{"compound": "Co4MnNb", "space_group": "F-43m", "method": "r²SCAN", "intensity reflection coefficient at 450 nm [%]": 55, "intensity reflection coefficient at 550 nm [%]": 56, "intensity reflection coefficient at 633 nm [%]": 60, "intensity reflection coefficient at 650 nm [%]": 60}
{"compound": "ThHg2Cs2I6", "space_group": "C2/m", "method": "r²SCAN+rVV10", "V/N [Å3/atom]": 46.6}
{"compound": "Sr2Pd4GeP3", "space_group": "P-4m2", "method": "r²SCAN", "abs(C_Q) for Ge [MHz]": 64.3, "highest NQR transition frequency for Ge [MHz]": 10.7}
{"compound": "K3Tl3SnBr8", "space_group": "R-3m", "method": "r²SCAN+rVV10", "calculated band gap [eV]": 3.15}
{"compound": "Ga6Cu6Y", "space_group": "Immm", "method": "r²SCAN", "average Bader volume of Y [Å³]": 15.0, "average Bader volume of Cu [Å³]": 13.1, "average Bader volume of Ga [Å³]": 15.4}
{"compound": "MnFe2", "space_group": "I4/mmm", "method": "r²SCAN", "theoretical density [g/cm3]": 7.53}
{"compound": "RaTiAs2O8", "space_group": "C2/m", "method": "r²SCAN", "valence-band separation E_v1 − E_v2 [eV]": 0.01}
{"compound": "Co2VSc2", "space_group": "C2/c", "method": "r²SCAN", "n(Sc 3d) per atom summed over filled states": 1.8, "scandium 3d band centre (filled states only, Fermi level at zero) [eV]": -1.88, "n(V 3d) per atom summed over filled states": 4.0, "vanadium 3d band centre (filled states only, Fermi level at zero) [eV]": -1.86, "n(Co 3d) per atom summed over filled states": 7.9, "cobalt 3d band centre (filled states only, Fermi level at zero) [eV]": -2.21}
{"compound": "FeBeF5", "space_group": "Pnma", "method": "r²SCAN+U", "average Bader volume of Be [Å³]": 1.3, "average Bader volume of Fe [Å³]": 7.1, "average Bader volume of F [Å³]": 15.6}
{"compound": "Tb4RhCd", "space_group": "F-43m", "method": "r²SCAN", "ħω_p (intraband, unscreened) [eV]": 1.67, "lowest volume plasmon energy E_p [eV]": 12.15, "absorptance averaged over the solar spectrum in the opaque limit [%]": 42, "luminous transmittance T_lum for a 10 nm thin film [%]": 21, "mean ε2 over 800–2500 nm (interband only, no Drude term)": 42}
{"compound": "GaZnCo2", "space_group": "I4/mmm", "method": "r²SCAN", "principal component of the electric field gradient at the cobalt site [×10²¹ V/m²]": 0.00, "principal component of the electric field gradient at the zinc site [×10²¹ V/m²]": -0.55, "η of the EFG at Zn": 0.00, "abs(C_Q) for Zn [MHz]": 1.63, "highest NQR transition frequency for Zn [MHz]": 0.489, "principal component of the electric field gradient at the gallium site [×10²¹ V/m²]": -0.91}
{"compound": "In2Bi3", "space_group": "P1", "method": "r²SCAN+rVV10", "mean Bader effective charge Q_B of In [e]": 0.27, "mean Bader effective charge Q_B of Bi [e]": -0.18}
{"compound": "Nb2As", "space_group": "Pnma", "method": "r²SCAN", "lightness in the CIE L*a*b* color space": 79, "CIELAB a*": 1, "color parameter b*": 3, "CIELAB chroma": 3}
{"compound": "In8PtMg2", "space_group": "P4/mmm", "method": "r²SCAN", "σ_abs/V for a small spherical nanoparticle in water at λ = 400–700 nm [μm²/μm³]": 5.8, "σ_abs/V for a small spherical nanoparticle in water at λ = 700–1350 nm [μm²/μm³]": 1.7}
{"compound": "CdPbF6", "space_group": "P-31c", "method": "r²SCAN + SOC", "spin-orbit-induced spin splitting in the valence band [meV]": 0.00, "k-linear spin-splitting coefficient of the valence band [eV Å]": 0.00, "SOC-induced conduction-band spin splitting [meV]": 0.00, "conduction-band spin-splitting coefficient α [eV Å]": 0.00}
{"compound": "LaCaON", "space_group": "P4/mmm", "method": "r²SCAN", "principal component of the electric field gradient at the nitrogen site [×10²¹ V/m²]": 2.33, "η of the EFG at N": 0.00, "abs(C_Q) for N [MHz]": 1.15, "highest NQR transition frequency for N [MHz]": 0.863}
{"compound": "C14H10CoN6O4", "space_group": "Cc", "method": "r²SCAN+rVV10", "largest local spin moment inside an integration sphere [μB]": 2.57, "average spin splitting within 1 eV below the valence band maximum [eV]": 0.003, "average spin splitting within 1 eV above the conduction band minimum [eV]": 0.010, "relative energy of the lowest-lying non-altermagnetic spin structure (lowest altermagnet taken as zero) [meV per magnetic atom]": 0.0}
{"compound": "Sc5TiAs6", "space_group": "C2/m", "method": "r²SCAN", "ε_2 at 3 eV excluding the intraband (Drude) term": 13, "ε_2 at 5 eV excluding the intraband (Drude) term": 9.1}
{"compound": "Ag2PdF", "space_group": "P4/mmm", "method": "r²SCAN", "mean Bader effective charge Q_B of Pd [e]": -0.10, "mean Bader effective charge Q_B of Ag [e]": 0.42, "mean Bader effective charge Q_B of F [e]": -0.74}
{"compound": "VLiRb2S4", "space_group": "Fddd", "method": "r²SCAN+rVV10 shifted to the HSE06 gap", "refractive index n_a at 589 nm": 2.38, "refractive index along the b axis at 589 nm": 2.27, "n (E ∥ c, λ = 589 nm)": 2.24}
{"compound": "BaSc2S3", "space_group": "P-3m1", "method": "r²SCAN", "n(Ba 5p) per atom summed over filled states": 6.0, "barium 5p band centre (filled states only, Fermi level at zero) [eV]": -14.38, "n(Sc 3d) per atom summed over filled states": 1.9, "n(S 3p) per atom summed over filled states": 5.0, "sulfur 3p band centre (filled states only, Fermi level at zero) [eV]": -4.87}
{"compound": "GaRh6Ni5", "space_group": "Immm", "method": "r²SCAN", "Ni 3d partial density of states at the Fermi level per eV per Ni atom": 1.07, "Rh 4d partial density of states at the Fermi level per eV per Rh atom": 0.97, "Ga 4s partial density of states at the Fermi level per eV per Ga atom": 0.081, "Ga 4p partial density of states at the Fermi level per eV per Ga atom": 0.18}
{"compound": "CmMo2O7F", "space_group": "P2/c", "method": "r²SCAN", "size of the spin moment μ_S per curium atom with spin-orbit interaction included [μB]": 6.11}
{"compound": "Zn9Ag2Sc", "space_group": "R-3m", "method": "r²SCAN", "average Bader volume of Sc [Å³]": 12.6, "average Bader volume of Ag [Å³]": 19.3, "average Bader volume of Zn [Å³]": 14.7}